Simulation summary

bare buckled-dimer Ge(100), p(2×2) cell, following chlorine adsorption to 9.4 × 10¹⁴ cm⁻², reaction HCl(g) → Cl(surface) + 1/2 H2(g), surface area of 1.28 nm² per cell / HSE06//r2SCAN+rVV10 (remark: r2SCAN+rVV10 missed its lab check on metals; a rebuilt layer, which a real surface needn't reach) / mean energy change of the reaction on going from zero to this coverage: -0.69 eV
vacancy-compensated Y-doped Pca2₁ HfO$_{2}$, Y on 12.5% of cation sites and vacancies on 3.12% of O sites, (111) film, -2% biaxial strain, one Hf$_{28}$Y$_{4}$O$_{62}$ SQS / r2SCAN+rVV10 / cell volume divided by the number of cation sites: 33.24 Å^3 / average polar anion displacement relative to the fluorite structure: 0.238 Å / mean in-plane stress (tensile positive): -6.3 GPa